First-principles data

We ran HSE06 ΔSCF on r2SCAN geometries on a Zn atom (neighbours O at 1.93, 1.98, 2.02 and 2.11 Å; nearest metal Ga at 2.75 Å; 2.3 Å from the defect) at interstitial H (charge +1; as a hydroxyl; nearest metals Zn at 2.3 Å, Zn at 2.6 Å, In at 2.7 Å, Ga at 2.7 Å and Zn at 2.7 Å) in amorphous InGaZnO4 generated with a cooling rate of 270 K/ps (remark: not checked against measurements; a learned potential made the glass; without the cell's charged background, about 0.2 eV higher per unit of positive charge) and found that its ΔBE(Zn 2p) relative to the Zn mean in the defect-free film is 0.46 eV.
We ran HSE06 ΔSCF on r2SCAN geometries on a Zn atom (neighbours O at 1.92, 1.93 and 1.94 Å; H at 1.64 Å; nearest metal In at 2.92 Å; 1.64 Å from the defect) at an O vacancy holding one H (charge +1; as H on metal; the missing O was bonded to 2 In and 1 Zn; nearest metals Zn at 1.8 Å, In at 2.0 Å, In at 2.3 Å, In at 3.2 Å and Zn at 3.5 Å) in amorphous InZnO_x (In/Zn = 1/2) (remark: not checked against measurements; a learned potential made the glass; without the cell's charged background, about 0.2 eV higher per unit of positive charge) and found that its ΔBE(Zn 2p) relative to the Zn mean in the defect-free film is 0.30 eV.
When a random atom in amorphous Ga-Zn oxide (Ga:Zn = 1:2) (defect-free) is calculated with HSE06 ΔSCF on r2SCAN geometries (remark: not checked against measurements; a learned potential made the glass), the mean shift in Zn 2p core-electron binding energy (ΔCEBE) across the 3 sites whose first coordination shell is 5 O, measured from the Zn average in the defect-free film is 0.05 eV.
When a Zn atom (neighbours O at 1.96, 1.98 and 2.03 Å; H at 1.73 Å; nearest metal Ga at 2.75 Å; 1.73 Å from the defect) at interstitial H (charge -1; as H on metal; nearest metals Zn at 1.7 Å, In at 2.0 Å, In at 2.8 Å, Zn at 3.1 Å and Ga at 3.4 Å) in a-In–Ga–Zn–O with cation ratio In:Ga:Zn = 1:1:2 is calculated with r2SCAN ΔSCF (remark: not checked against measurements; a learned potential made the glass; usually not the lowest form at this charge; without the cell's charged background, about 0.2 eV higher per unit of positive charge), the ΔBE(Zn 2p) relative to the Zn mean in the defect-free film is -0.05 eV.
We ran HSE06 ΔSCF on r2SCAN geometries on a Zn atom (neighbours O at 1.90, 1.93 and 2.01 Å; H at 1.82 Å; nearest metal Zn at 2.85 Å; 1.82 Å from the defect) at an O vacancy holding one H (charge +1; as H on metal; the missing O was bonded to 2 In and 2 Zn; nearest metals Zn at 2.0 Å, In at 2.2 Å, Zn at 2.3 Å, In at 2.4 Å and In at 2.8 Å) in amorphous In-Zn oxide (In:Zn = 1:5) (remark: not checked against measurements; a learned potential made the glass; without the cell's charged background, about 0.2 eV higher per unit of positive charge) and found that its ΔBE(Zn 2p) relative to the Zn mean in the defect-free film is -0.08 eV.
When a Zn atom (with a share of the trapped electrons; neighbours O at 2.02, 2.04 and 2.08 Å; nearest metal Ga at 2.56 Å; 1.73 Å from the defect) at an O vacancy (charge 0; the missing O was bonded to 1 Ga and 2 Zn; nearest metals Ga at 1.5 Å, Zn at 1.7 Å, Zn at 2.2 Å, Zn at 3.1 Å and Zn at 3.2 Å) in a-In–Ga–Zn–O with cation ratio In:Ga:Zn = 1:1:4 is calculated with HSE06 ΔSCF on r2SCAN geometries (remark: not checked against measurements; a learned potential made the glass), the ΔBE(Zn 2p) relative to the Zn mean in the defect-free film is 0.13 eV.
When a Zn atom (neighbours O at 1.89, 1.92 and 1.97 Å; nearest metal Zn at 2.82 Å; 2.06 Å from the defect) at an O vacancy (charge +2; the missing O was bonded to 4 Zn; nearest metals Zn at 2.1 Å, Zn at 2.4 Å, Zn at 2.6 Å, Zn at 3.0 Å and Ga at 3.2 Å) in amorphous Ga-Zn oxide (Ga:Zn = 1:5) is calculated with HSE06 ΔSCF on r2SCAN geometries (remark: not checked against measurements; a learned potential made the glass; includes a lasting rearrangement of the glass; without the cell's charged background, about 0.2 eV higher per unit of positive charge), the ΔBE(Zn 2p) relative to the Zn mean in the defect-free film is 1.03 eV.
When a Zn atom (neighbours O at 1.88, 1.93 and 2.03 Å; H at 1.66 Å; nearest metal Zn at 2.66 Å; 1.66 Å from the defect) at interstitial H (charge -1; as H on metal; nearest metals Zn at 1.7 Å, Zn at 1.8 Å, Zn at 1.9 Å, Ga at 3.5 Å and In at 3.5 Å) in a-In–Ga–Zn–O with cation ratio In:Ga:Zn = 2:1:3 is calculated with LAK ΔSCF on r2SCAN geometries (remark: not checked against measurements; a learned potential made the glass; usually not the lowest form at this charge; includes a lasting rearrangement of the glass; without the cell's charged background, about 0.2 eV higher per unit of positive charge), the ΔBE(Zn 2p) relative to the Zn mean in the defect-free film is -0.39 eV.
When a Zn atom (neighbours O at 1.96, 1.98, 1.98 and 2.09 Å; nearest metal Zn at 2.71 Å; 2.54 Å from the defect) at an O vacancy (charge +2; the missing O was bonded to 2 Ga and 2 Zn; nearest metals Zn at 2.1 Å, Ga at 2.5 Å, Zn at 2.5 Å, Ga at 3.3 Å and Ga at 3.3 Å) in a-In–Ga–Zn–O with cation ratio In:Ga:Zn = 1:3:6 is calculated with r2SCAN ΔSCF (remark: not checked against measurements; a learned potential made the glass; includes a lasting rearrangement of the glass; without the cell's charged background, about 0.2 eV higher per unit of positive charge), the ΔBE(Zn 2p) relative to the Zn mean in the defect-free film is 0.74 eV.
We ran HSE06 ΔSCF on r2SCAN geometries on a Zn atom (neighbours O at 1.91, 1.97, 1.97 and 2.01 Å; nearest metal In at 3.01 Å) in amorphous InZnO_x (In/Zn = 5/1) (defect-free, melt-quenched sample 5) (remark: not checked against measurements; a learned potential made the glass) and found that its ΔBE(Zn 2p) relative to the Zn mean in the defect-free film is -0.17 eV.
We ran LAK ΔSCF on r2SCAN geometries on a Zn atom (neighbours O at 1.92, 1.93, 1.99 and 2.10 Å; nearest metal Zn at 2.98 Å) in amorphous InZnO_x (In/Zn = 1/1) (defect-free, melt-quenched sample 5) (remark: not checked against measurements; a learned potential made the glass) and found that its ΔBE(Zn 2p) relative to the Zn mean in the defect-free film is -0.25 eV.
When a Zn atom (neighbours O at 1.95, 2.02 and 2.03 Å; H at 1.75 Å; nearest metal In at 2.93 Å; 1.74 Å from the defect) at an O vacancy holding one H (charge -1; as H on metal; the missing O was bonded to 1 In and 3 Zn; nearest metals Zn at 1.7 Å, Zn at 1.9 Å, In at 2.0 Å, Zn at 2.1 Å and Zn at 3.3 Å) in a-In–Ga–Zn–O with cation ratio In:Ga:Zn = 3:1:2 is calculated with LAK ΔSCF on r2SCAN geometries (remark: not checked against measurements; a learned potential made the glass; it may ionize in a larger cell; metals trap two of the electrons, and in HSE06 such forms are almost never as stable as charge +1; without the cell's charged background, about 0.2 eV higher per unit of positive charge), the ΔBE(Zn 2p) relative to the Zn mean in the defect-free film is 0.12 eV.
We ran r2SCAN ΔSCF on HSE06 geometries on a Zn atom (bonded to 4 O at 1.95 to 2.07 Å; 1.3 Å from the defect's centre; 0.7 Å into the amorphous In3GaZn2O8 from the interface) at an In vacancy with added 2 H (charge +1; 1.5 Å into the amorphous In3GaZn2O8 from the interface) in a stack of a-Al2O3/a-In3GaZn2O8 stack (remark: atoms' shifts narrowly missed their lab check; one small model of the interface; includes a wider rearrangement of the stack) and found that its ΔBE(Zn 2p) vs. the interior mean of defect-free amorphous In3GaZn2O8 is 0.99 eV.
We ran PBEsol ΔSCF on r2SCAN geometries on a vacancy of S next to a vacancy of S in zinc-blende ZnS [F-43m] (charge +2, atom: Zn with 3 S at 2.23 to 2.26 Å, 2.9 Å from the defect) (remark: such values missed their lab check, which had only other elements) and found that its Zn 2p core-level shift (CLS) referenced to the ideal bulk crystal is 1.32 eV.
We ran HSE06 ΔSCF on a Zn atom (bonded to 4 O at 1.94 to 2.04 Å; 3.0 Å from the defect's centre; 6.7 Å into the amorphous InGaZnO4 from the other interface) at an O vacancy with added 2 H (charge +4; 6.3 Å into the amorphous InGaZnO4 from the interface) in a stack of amorphous Al2O3 on amorphous InGaZnO4 (remark: atoms' shifts narrowly missed their lab check; one small model of the interface; includes a wider rearrangement of the stack; an unsure alignment; the passivant doesn't stay bonded at the defect) and found that its ΔBE(Zn 2p) vs. the interior mean of defect-free amorphous InGaZnO4 is 1.18 eV.
We ran LAK ΔSCF on r2SCAN geometries on a Zn atom (neighbours O at 1.87, 2.00, 2.04 and 2.15 Å; nearest metal In at 3.11 Å; 2.43 Å from the defect) at interstitial H (charge +1; as a hydroxyl; nearest metals Zn at 2.4 Å, Zn at 2.5 Å, In at 2.6 Å, Ga at 2.6 Å and Ga at 2.8 Å) in a-In–Ga–Zn–O with cation ratio In:Ga:Zn = 4:1:1 (remark: not checked against measurements; a learned potential made the glass; without the cell's charged background, about 0.2 eV higher per unit of positive charge) and found that its ΔBE(Zn 2p) relative to the Zn mean in the defect-free film is 0.27 eV.
When a Zn atom (neighbours O at 1.93, 1.93, 2.07, 2.09 and 2.26 Å; nearest metal Ga at 2.93 Å; 2.7 Å from the defect) at interstitial H (charge +1; as a hydroxyl; nearest metals In at 2.6 Å, Zn at 2.7 Å, In at 2.8 Å, Zn at 2.9 Å and In at 3.0 Å) in amorphous In-Ga-Zn oxide (In:Ga:Zn = 1:2:1) is calculated with LAK ΔSCF on r2SCAN geometries (remark: not checked against measurements; a learned potential made the glass; without the cell's charged background, about 0.2 eV higher per unit of positive charge), the ΔBE(Zn 2p) relative to the Zn mean in the defect-free film is -0.12 eV.
When a Zn atom (neighbours O at 1.92, 1.96, 2.00, 2.17 and 2.43 Å; nearest metal Zn at 2.92 Å; 2.42 Å from the defect) at interstitial H (charge +1; as a hydroxyl; nearest metals Zn at 2.4 Å, Zn at 2.5 Å, In at 2.6 Å, Zn at 2.6 Å and Zn at 3.0 Å) in amorphous InZnO_x (In/Zn = 2/1) is calculated with r2SCAN ΔSCF (remark: not checked against measurements; a learned potential made the glass; without the cell's charged background, about 0.2 eV higher per unit of positive charge), the ΔBE(Zn 2p) relative to the Zn mean in the defect-free film is 0.22 eV.
We ran r2SCAN ΔSCF on a Zn atom (neighbours O at 1.90, 1.95, 2.04 and 2.10 Å; nearest metal Zn at 3.03 Å) in a-In–Ga–Zn–O with cation ratio In:Ga:Zn = 2:1:2 (defect-free, melt-quenched sample 5) (remark: not checked against measurements; a learned potential made the glass) and found that its ΔBE(Zn 2p) relative to the Zn mean in the defect-free film is 0.23 eV.
We ran LAK ΔSCF on r2SCAN geometries on a metal with a share of the trapped electrons at an O vacancy (charge 0) in amorphous Ga-Zn oxide (Ga:Zn = 1:1) (remark: not checked against measurements; a learned potential made the glass; some sites include a lasting rearrangement of the glass) and found that its XPS binding-energy shift of Zn 2p from the zinc average in the defect-free film (highest value among 21 sites where the probed atom is Zn) is 0.75 eV, its 1σ spread of the Zn 2p core-level binding-energy shift over 21 sites where that atom is Zn is 0.30 eV, its mean shift in Zn 2p core-electron binding energy (ΔCEBE) across the 5 sites whose first coordination shell is 2 O, measured from the Zn average in the defect-free film is 0.35 eV and its mean shift in Zn 2p core-electron binding energy (ΔCEBE) across the 16 sites whose first coordination shell is 3 O, measured from the Zn average in the defect-free film is 0.06 eV.
When a Zn atom (neighbours O at 1.96, 1.96 and 1.98 Å; H at 1.62 Å; nearest metal Zn at 2.69 Å; 1.62 Å from the defect) at an O vacancy holding one H (charge +1; as H on metal; the missing O was bonded to 3 In and 1 Zn; nearest metals Zn at 1.9 Å, In at 2.1 Å, In at 2.2 Å, In at 2.8 Å and Zn at 3.0 Å) in a-In–Ga–Zn–O with cation ratio In:Ga:Zn = 5:1:3 is calculated with LAK ΔSCF on r2SCAN geometries (remark: not checked against measurements; a learned potential made the glass; without the cell's charged background, about 0.2 eV higher per unit of positive charge), the ΔBE(Zn 2p) relative to the Zn mean in the defect-free film is 0.37 eV.
We ran PBEsol ΔSCF on r2SCAN geometries on N on Se's site in zinc-blende ZnSe [F-43m] (charge -1, atom: Zn with 1 N at 1.96 Å and 3 Se at 2.55 Å, 2.0 Å from the defect) (remark: such values missed their lab check, which had only other elements) and found that its Zn 2p core-level shift (CLS) referenced to the ideal bulk crystal is -0.64 eV.
When Zn replacing Ga paired with O replacing As (Zn_Ga–O_As) in As1 Ga1 (charge 0, atom: Zn with 3 As at 2.38 Å, part of the defect) is calculated with PBEsol ΔSCF on r2SCAN geometries (remark: such values missed their lab check, which had only other elements; one k-point can split like atoms by about 0.3 eV), the ΔE_B(Zn 2p) relative to Zn_Ga (q = -1) is 0.70 eV.
We ran HSE06 ΔSCF on r2SCAN geometries on Zn on Al's site next to Zr on Al's site in alpha-Al2O3 [R-3c] (charge 0, atom: Zn with 6 O at 1.91 to 2.30 Å, part of the defect) (remark: such values missed their lab check, which had only other elements) and found that its ΔE_B(Zn 2p) relative to Zn_Al (q = -1) is 0.71 eV.
When a Zn atom (neighbours O at 1.93, 1.98, 2.02 and 2.04 Å; nearest metal Zn at 2.91 Å; 2.23 Å from the defect) at interstitial H (charge +1; as a hydroxyl; nearest metals Zn at 2.2 Å, Zn at 2.5 Å, In at 2.7 Å, In at 2.8 Å and Zn at 2.8 Å) in amorphous InZnO_x (In/Zn = 1/3) is calculated with r2SCAN ΔSCF (remark: not checked against measurements; a learned potential made the glass; without the cell's charged background, about 0.2 eV higher per unit of positive charge), the ΔBE(Zn 2p) relative to the Zn mean in the defect-free film is 0.32 eV.
When a Zn atom (with a share of the trapped electrons; neighbours O at 1.92, 2.03 and 2.11 Å; nearest metal In at 2.56 Å; 1.76 Å from the defect) at an O vacancy with one H 3.7 Å away (charge -1; as H on metal; the missing O was bonded to 2 In and 2 Zn; the metals nearest to the vacant site are Zn at 1.8 Å, In at 2.0 Å, Zn at 2.3 Å, In at 2.7 Å and In at 3.4 Å) in a-In–Ga–Zn–O with cation ratio In:Ga:Zn = 5:1:6 is calculated with HSE06 ΔSCF on r2SCAN geometries (remark: not checked against measurements; a learned potential made the glass; it may ionize in a larger cell; metals trap two of the electrons, and in HSE06 such forms are almost never as stable as charge +1; without the cell's charged background, about 0.2 eV higher per unit of positive charge), the ΔBE(Zn 2p) relative to the Zn mean in the defect-free film is -0.28 eV.
We ran PBEsol ΔSCF on r2SCAN geometries on S on P's site next to Zn on Ga's site in zinc-blende GaP [F-43m] (charge 0, atom: Zn with 3 P at 2.33 Å and 1 S at 2.49 Å, part of the defect) (remark: such values missed their lab check, which had only other elements; one k-point can split like atoms by about 0.3 eV) and found that its ΔE_B(Zn 2p) relative to Zn_Ga (q = -1) is 0.54 eV.
We ran HSE06 ΔSCF on r2SCAN geometries on Zn replacing In paired with C replacing O (Zn_In–C_O) in bixbyite In2O3 (charge +3, on the In site with 6 O at 2.13 to 2.23 Å, atom: Zn with 1 C at 1.91 Å and 3 O at 1.95 to 1.98 Å, part of the defect) (remark: such values missed their lab check, which had only other elements) and found that its ΔE_B(Zn 2p) relative to Zn_In (q = -1) is 1.85 eV.
We ran PBEsol ΔSCF on HSE06 geometries on a Zn atom (bonded to 3 O at 1.97 to 2.11 Å and 1 N at 2.05 Å; bonded to the added N; 0.4 Å into the amorphous InGaZn4O7 from the interface) at an O vacancy with 2 N in place of 2 O beside it (charge +3; spin moment 1 μB; 0.8 Å into the amorphous Al2O3 from the interface) in a stack of a-Al2O3/a-InGaZn4O7 stack (remark: atoms' shifts narrowly missed their lab check; one small model of the interface; the mean of any spin-split line; includes a wider rearrangement of the stack; atoms move off their sites) and found that its ΔBE(Zn 2p) vs. the interior mean of defect-free amorphous InGaZn4O7 is 0.97 eV.
When a Zn atom (neighbours O at 1.87, 1.98, 1.99 and 2.10 Å; nearest metal Ga at 2.77 Å) in amorphous Ga-Zn oxide (Ga:Zn = 2:1) (defect-free, quenched sample 7) is calculated with r2SCAN ΔSCF (remark: not checked against measurements; a learned potential made the glass), the ΔBE(Zn 2p) relative to the Zn mean in the defect-free film is 0.45 eV.
We ran LAK ΔSCF on r2SCAN geometries on a Zn atom (neighbours O at 1.98, 1.99, 2.01 and 2.18 Å; nearest metal Ga at 2.88 Å) in a-In–Ga–Zn–O with cation ratio In:Ga:Zn = 1:3:2 (defect-free, melt-quenched sample 8) (remark: not checked against measurements; a learned potential made the glass) and found that its ΔBE(Zn 2p) relative to the Zn mean in the defect-free film is 0.32 eV.
We ran HSE06 ΔSCF on a Zn atom (bonded to 5 O at 2.02 to 2.29 Å; 2.4 Å from the defect's centre; 0.6 Å into the amorphous In3GaZn2O8 from the interface) at an O vacancy with added H (charge +3; 1.1 Å into the amorphous In3GaZn2O8 from the interface) in a stack of a-HfO2/a-In3GaZn2O8 stack (remark: atoms' shifts narrowly missed their lab check; one small model of the interface; includes a wider rearrangement of the stack; atoms move off their sites; the passivant doesn't stay bonded at the defect) and found that its ΔBE(Zn 2p) vs. the interior mean of defect-free amorphous In3GaZn2O8 is 0.97 eV.